Computed values

Q: What does GGA-PBEsol give for MoCr4Ir in F-43m, #216?
A: The a is 6.657 Å.

Task: estimate the r²SCAN result for Nb6FeAs2 in P-62m, #189.
Answer: a 7.077 Å, lattice constant c 3.429 Å, calculated density 8.519 g/cm3, average nearest-neighbor distance 2.606 Å and min. internuclear distance 2.455 Å

Q: What does r²SCAN give for Mo substituting for Hg in stannite Cu2HgGeS4 in I-42m (1 in 4)?
A: The a is 5.499 Å, the lattice constant c is 10.47 Å, the avg. dopant–NN distance (4 neighbors) is 2.314 Å and the per-atom volume change ΔV/V_0 is -0.532 %.

Q: What does r²SCAN give for a B_C center (next to 3 Mo and 3 Ta) in Ta3MoC2 in P3m1, #156 (1 in 8)?
A: The a is 3.108 Å, the lattice constant c is 9.736 Å, the avg. dopant–NN distance (6 neighbors) is 2.183 Å and the per-atom volume change ΔV/V_0 is 0.535 %.